| Formula | Symmetry | Case | observed | Method | Remark | Calculated band gap [eV] |
|---|---|---|---|---|---|---|
| orthorhombic AuGaSe₂ | Ibam | - | - | SCAN | - | 0.89 |
| Cu4Zn2SnGeSe8 | C2 | at 1.5 GPa | - | HSE06 | - | 1.08 |
| rhombohedral Hf₂CrMn₃ | R3̄m | +2.4% biaxial strain in the (10-10) plane | - | GGA-PBEsol | - | 0.00 |
| rhombohedral Cd₂Hg₅S₄Se₃ | R3m | - | - | LDA | - | 0.00 |
| GaAl2Sb3 | P63mc | - | - | r²SCANh | - | 1.24 |
| monoclinic ordered Cd₀.₅Hg₀.₅S₀.₇₅Se₀.₂₅ | Pm | -0.75% biaxial strain in the (010) plane | - | HSE06 | - | 0.97 |
| trigonal ordered PtS₁.₆Se₀.₄ | P3̄m1 | at 1.5 GPa | - | HSE06+D3 | - | 0.60 |
| orthorhombic ordered Sn₀.₅Si₂.₅C | Pmm2 | +1.8% shear strain between [010] and [100] | - | GGA-PBEsol | - | 0.00 |
| body-centered cubic Y | - | at 2 GPa | Y (α, P63/mmc) at ambient pressure: band gap = 0 eV (a metal, no gap) | rVV10 | - | 0.00 |
| orthorhombic GaB₄P₄Sb | Imm2 | - | - | mBEEF | doubtful: the gap is so narrow that the bands may be crossed or inverted | 0.11 |
| CeAuGe | P63mc | -2.4% biaxial strain in the (11-20) plane | - | GGA-PBEsol | - | 0.00 |
| trigonal ordered Cd₀.₅Zn₀.₅S₀.₂₅Se₀.₇₅ | P3m1 | - | - | GGA-PBEsol | - | 0.79 |
| Cs2NiBi2 | Cmcm | - | - | HSE06 | - | 0.96 |
| orthorhombic CaCuO₂ | Cmmm | -1.5% biaxial strain in the (010) plane | unstrained CaCuO2 (P4/mmm): band gap = 1.5 eV | PBEsol+DMFT | - | 1.25 |
| Al5P2As3 | I-4m2 | - | - | HSE06 | - | 2.11 |
| tetragonal UPd₂Sn₂ | I4/mmm | - | - | GGA-PBEsol | - | 0.00 |